| crystal | space group | method | surface formation energy [J/m2] |
|---|---|---|---|
| Li17 N16 Zn15 (101) | No. 35 | DFT-r2SCAN | 0.95 |
| N2 Sc2 Zr1 (10-12) | No. 164 | r2SCAN+rVV10 | 1.65 |